Q: What does PET-OMat-S (machine-learned potential) give for CuAlSnSe₄ in Imma?
A: The Hill-averaged shear modulus GH is 28.60 GPa, the Hill-averaged Young's modulus is 74.29 GPa, the Hill-averaged Poisson ratio is 0.299, the polycrystalline longitudinal sound velocity is 4.282 km/s, the vt (polycrystal) is 2.293 km/s and the θD^el is 268.5 K.

Task: estimate the PET-OMat-S (machine-learned potential) result for Ca₃MgZn₂N₂P₂ in Pm.
Answer: Hill-averaged shear modulus GH 24.16 GPa, Hill-averaged Young's modulus 63.98 GPa, Hill-averaged Poisson ratio 0.324, polycrystalline longitudinal sound velocity 5.232 km/s, vt (polycrystal) 2.671 km/s and θD^el 340.6 K

Task: estimate the MACE-MPA-0 (machine-learned potential) result for Fe₅Ni₂ in C2/m.
Answer: Hill-averaged shear modulus GH 63.69 GPa, Hill-averaged Young's modulus 170.9 GPa, Hill-averaged Poisson ratio 0.342, polycrystalline longitudinal sound velocity 5.748 km/s, vt (polycrystal) 2.819 km/s and θD^el 414.7 K

Task: estimate the r2SCAN meta-GGA result for SnGeO4 in Cmmm.
Answer: Hill-averaged shear modulus GH 118.9 GPa, Hill-averaged Young's modulus 304.2 GPa, Hill-averaged Poisson ratio 0.280, polycrystalline longitudinal sound velocity 7.677 km/s and vt (polycrystal) 4.246 km/s

Task: estimate the r2SCAN meta-GGA result for ordered GaAs₀.₇₅Sb₀.₂₅ in P-4m2 (with the lattice vectors of In₄As₃Sb).
Answer: Hill-averaged shear modulus GH 28.33 GPa, Hill-averaged Young's modulus 56.67 GPa, elastic stiffness c11 57.54 GPa, elastic stiffness c12 -3.23 GPa, elastic stiffness c13 2.36 GPa and elastic stiffness c33 52.00 GPa

Q: What does PET-OMAD-S (machine-learned potential) give for TlPbBr₃ in Pm-3m?
A: The Hill-averaged shear modulus GH is 5.66 GPa, the Hill-averaged Young's modulus is 15.66 GPa, the energy per atom referenced to the Pnma structure is 134.3 meV atom⁻¹ and the Hill-averaged Poisson ratio is 0.385.

Q: What does PET-OMat-S (machine-learned potential) give for Ti₃NbC₂N₂ in R3m?
A: The Hill-averaged shear modulus GH is 155.7 GPa, the Hill-averaged Young's modulus is 389.3 GPa, the elastic stiffness c11 is 461.1 GPa, the elastic stiffness c12 is 148.6 GPa, the elastic stiffness c13 is 169.2 GPa and the elastic stiffness c33 is 439.7 GPa.

Q: What does PET-MAD-S 1.6 (machine-learned potential) give for CaMg₅InGa in C2/c (with the lattice vectors of CaMg₅AlGa)?
A: The Hill-averaged shear modulus GH is 21.95 GPa, the Hill-averaged Young's modulus is 55.98 GPa, the Hill-averaged Poisson ratio is 0.275, the polycrystalline longitudinal sound velocity is 4.830 km/s, the vt (polycrystal) is 2.689 km/s and the θD^el is 310.5 K.

Task: estimate the PET-OMat-S (machine-learned potential) result for NaYCo₄O₈ in F-43m.
Answer: Hill-averaged shear modulus GH 28.83 GPa, Hill-averaged Young's modulus 81.55 GPa, elastic stiffness c11 173.1 GPa, elastic stiffness c12 151.9 GPa, elastic stiffness c44 54.75 GPa and Hill-averaged Poisson ratio 0.414

Q: What does DFT (PBEsol) give for CuScS₂ in I-42d?
A: The Hill-averaged shear modulus GH is 11.42 GPa, the Hill-averaged Young's modulus is 32.68 GPa, the elastic stiffness c11 is 88.10 GPa, the elastic stiffness c12 is 68.34 GPa and the elastic stiffness c13 is 75.14 GPa.

Q: What does PET-OMat-S+D3(BJ) (machine-learned potential) give for ordered Ga₀.₇₅Al₀.₂₅As₀.₇₅Sb₀.₂₅ in R3m?
A: The Hill-averaged shear modulus GH is 35.41 GPa, the Hill-averaged Young's modulus is 89.19 GPa, the elastic stiffness c11 is 114.9 GPa, the elastic stiffness c12 is 38.02 GPa, the elastic stiffness c13 is 31.01 GPa and the elastic stiffness c33 is 126.0 GPa.

Task: estimate the HSE06 hybrid DFT result for MnNiSe₂O₈ in P-3m1 (remark: not the ground state).
Answer: Hill-averaged shear modulus GH 32.57 GPa, Hill-averaged Young's modulus 87.32 GPa, elastic stiffness c11 179.6 GPa, elastic stiffness c12 88.21 GPa, elastic stiffness c13 55.63 GPa and elastic stiffness c33 106.2 GPa

Task: estimate the r2SCAN meta-GGA result for B₄As₃N in P-43m.
Answer: Hill-averaged shear modulus GH 156.7 GPa, Hill-averaged Young's modulus 359.3 GPa, elastic stiffness c11 344.7 GPa, elastic stiffness c12 81.47 GPa and elastic stiffness c44 176.1 GPa

Task: estimate the SevenNet-0 (machine-learned potential) result for AgAu2InBi2 in P-4m2.
Answer: Hill-averaged shear modulus GH 5.29 GPa, Hill-averaged Young's modulus 15.37 GPa, elastic stiffness c11 65.12 GPa, elastic stiffness c12 49.18 GPa, elastic stiffness c13 51.97 GPa and elastic stiffness c33 60.20 GPa

Task: estimate the PET-OMat-S (machine-learned potential) result for ordered NaInS₁.₅Te₀.₅ in C2.
Answer: Hill-averaged shear modulus GH 8.91 GPa, Hill-averaged Young's modulus 24.01 GPa, Hill-averaged Poisson ratio 0.347, polycrystalline longitudinal sound velocity 3.323 km/s, vt (polycrystal) 1.606 km/s and θD^el 172.9 K

Q: What does PET-MAD-S 1.6 (machine-learned potential) give for SrAgSn in P-62m?
A: The Hill-averaged shear modulus GH is 19.90 GPa, the Hill-averaged Young's modulus is 51.65 GPa, the elastic stiffness c11 is 65.22 GPa, the elastic stiffness c12 is 25.00 GPa, the elastic stiffness c13 is 35.62 GPa and the elastic stiffness c33 is 60.98 GPa.